formula  space group  case  functional  remark  vacuum work function [eV]  observed
RuBiSb(110)  No. 14  film thickness 8.7 Å  HLE16  -  5.04  -
RhSn4(001)  No. 142  film thickness 17.4 Å  HISS  doubtful  4.55  -
BaPdGe(001)  No. 198  film thickness 13.5 Å  r²SCAN+D3(BJ)  -  2.98  -
dinickel silicide(10-10)  No. 189  film thickness 16.6 Å  PBEsol  -  5.05  Ni2Si (Pnma): work function 4.9 eV